First-principles data

Q: What does MVS give for a cubic SnRuMnTi(110) slab in F4̄3m, #216 (8.7 Å thick layer) (remark: doubtful)?
A: The total magnetic moment per atom is 0.76 μB/atom.

Task: estimate the DFT-PBEsol result for a rhombohedral CrAgTe₂(101̄0) slab in R3̄m, #166 (5.7 Å thick layer).
Answer: total magnetic moment per atom 0.82 μB/atom

Task: estimate the DFT (LDA) result for tetragonal MnZr₅Sb₂ in I4/mcm, #140.
Answer: total magnetic moment per atom 0.13 μB/atom

Task: estimate the BLYP result for CoPdPt2Cu10 in Pm.
Answer: total magnetic moment per atom 0.11 μB/atom

Task: estimate the DFT-PBEsol result for a (001) slab of Ni₆PdFe₂ (~7 Å thick, indexed on the ordered crystal's axes).
Answer: total magnetic moment per atom 1.13 μB/atom

Q: What does DFT (r2SCAN) give for Pt2Co5Cu in Cmmm?
A: The total magnetic moment per atom is 1.30 μB/atom.

Q: What does DFT-PBEsol give for a trigonal Ce₂O₂S(112̄0) slab in P3̄m1, #164 (7.8 Å thick layer)?
A: The total magnetic moment per atom is 0.39 μB/atom.

Task: estimate the DFT-PBEsol result for a (001) slab of Ni₄Rh₃ (roughly 12 Å in thickness, corresponding to a {100} face of the cubic parent) (remark: doubtful).
Answer: total magnetic moment per atom 0.71 μB/atom